GeSb2Te4, 2D slab
functional: PBE
remark: doubtful
EA: 4.3 eV

In2SeS, 2D slab, uniaxial strain of +4% in the sheet plane, transverse to the shortest primitive vector
functional: LDA
EA: 4.9 eV

GeS, 2D slab, in-plane strain: +1.5%, biaxial
functional: HSE06@PBE
EA: 3.0 eV

PtPdSe2S2, 2D slab, ε = +1.5% along the shortest lattice translation, zero transverse strain
functional: r2SCAN
remark: doubtful
EA: 4.5 eV